First-principles data

With PET-OMat-S (machine-learned potential), we obtain for CrFeB4 in No. 187 (uniaxial strain ∥ [1-100]: +1%) a strain energy of 0.879 meV per atom and a σ (uniaxial, tension positive) of 3.528 GPa.

Calculations on trigonal Se in P3221 (-2% biaxial strain in the (0001) plane) with PET-MAD-S 1.6+D3(BJ) (machine-learned potential) (remark: doubtful: it relaxed to a cell whose proportions differ from the given one's by over 8%) yield a strain energy of 1.222 meV per atom and a direction-averaged in-plane stress σ_ip (positive for tension) of -0.372 GPa.